DFT results

* Ge adatom on bare GaN(10-10): rev-vdW-DF2 (remark: the same calculation in r2SCAN+rVV10 missed its lab check on barriers; the adatom is metastable, as it's lower once it enters or rearranges the surface; assumes that the spin changes freely along the path) E_d (hopping, easiest direction) 0.472 eV, E_a for hopping along the second-fastest diffusion direction 1.705 eV
* a single O adatom on bare WC(0001), ending in W: RPBE (remark: the same calculation in r2SCAN+rVV10 missed its lab check on barriers) E_d (hopping, easiest direction) 0.942 eV
* single W adatom on a 1-ML pseudomorphic Ru overlayer on Ta(110): r2SCAN+rVV10 (remark: not checked against measurements; a lower site may have been missed; the adatom is metastable, as it's lower once it enters or rearranges the surface; it may sink or react before it hops; the adatom is partly embedded, or the surface buckles under it; the program warned about an electronic state; the slab's magnetism may be an artefact; the clean slab's structure differs between functionals; the added element's arrangement is assumed) E_d (hopping, easiest direction) 0.472 eV
* a single H adatom on monolayer 1T-HfSe2: DFT (PBEsol) (remark: the same calculation in r2SCAN+rVV10 missed its lab check on barriers) E_d (hopping, easiest direction) 0.171 eV
* single H atom adsorbed on monolayer 1T-ZrS2: rev-vdW-DF2 (remark: the same calculation in r2SCAN+rVV10 missed its lab check on barriers) E_d (hopping, easiest direction) 0.565 eV
* a single Ir adatom on Nb(110): r2SCAN+rVV10 (remark: this method missed its lab check on barriers) E_d (hopping, easiest direction) 0.601 eV
* V adatom on bare TiN(100): rev-vdW-DF2 (remark: the same calculation in r2SCAN+rVV10 missed its lab check on barriers; the program warned about an electronic state) E_d (hopping, easiest direction) 0.348 eV
* a single W adatom on Mo(110) with Pd in a quarter of its top layer: RPBE (remark: not checked against measurements; the added element's arrangement is assumed) E_d (hopping, easiest direction) 1.346 eV, E_a for exchange with a surface atom 0.838 eV
* one V adatom on a bare (010)-oriented NiSi surface (Pnma cell with its shortest axis along b): RPBE (remark: the same calculation in r2SCAN+rVV10 missed its lab check on barriers; the adatom is metastable, as it's lower once it enters or rearranges the surface; probably depends on the cell's size; functionals disagree on its spin; the thin slab distorts; the surface is metastable, as it has a lower form) E_d (hopping, easiest direction) 1.308 eV, E_a for hopping along the second-fastest diffusion direction 1.909 eV
* a single Si adatom on bare GaAs(110): HSE06//r2SCAN+rVV10 (remark: the same calculation in r2SCAN+rVV10 missed its lab check on barriers; the adatom is metastable, as it's lower once it enters or rearranges the surface) E_d (hopping, easiest direction) 0.512 eV, E_a for hopping along the second-fastest diffusion direction 1.012 eV
* Pd monomer on Rh(111): DFT (PBEsol) (remark: the same calculation in r2SCAN+rVV10 missed its lab check on barriers) E_d (hopping, easiest direction) 0.131 eV
* single Ru adatom on 0.25 ML Cl/Ru(0001): DFT (PBEsol) (remark: not checked against measurements; the adatom is metastable, as it's lower once it enters or rearranges the surface; it may sink or react before it hops; the added element's arrangement is assumed) E_d (hopping, easiest direction) 0.631 eV
* a single In adatom on Si(100)-(2×1), with one OH and one H on each dimer, and every OH on the same side of the row: DFT (PBEsol) (remark: the same calculation in r2SCAN+rVV10 missed its lab check on barriers) E_d (hopping, easiest direction) 0.411 eV, E_a for hopping along the second-fastest diffusion direction 0.588 eV
* lone Ta adatom on 1.5% biaxially compressed Ti(0001): DFT (PBEsol) (remark: not checked against measurements; the program warned about an electronic state; functionals disagree on its spin) E_d (hopping, easiest direction) 0.064 eV
* single Zn adatom supported on a WS2 monolayer sheet: HSE06//r2SCAN+rVV10 (remark: the same calculation in r2SCAN+rVV10 missed its lab check on barriers) E_d (hopping, easiest direction) 0.002 eV
* Zr monomer on Ag(100): DFT (PBEsol) (remark: the same calculation in r2SCAN+rVV10 missed its lab check on barriers) E_d (hopping, easiest direction) 0.716 eV, E_a for exchange with a surface atom 0.405 eV